First-principles data

Crystal	Symmetry	System	Functional	Remark	min. optical phonon freq. at Γ (imag. as negative) [cm^-1]
hcp osmium	-	(11-20) biaxial strain, ε = +2%	SevenNet-l3i5 (machine-learned potential)	-	107.0
HgSe (mercury selenide)	P3221	-	DFT (LDA)	doubtful: it relaxed to a cell whose proportions differ from the given one's by over 8%	31.01
Co3Pt3Ni2	Pmm2	-	EAM (force field)	-	41.95
GeSnS2Se2	-	sheet, +2.4% biaxial strain in its plane	DFT (PBEsol)	-	74.76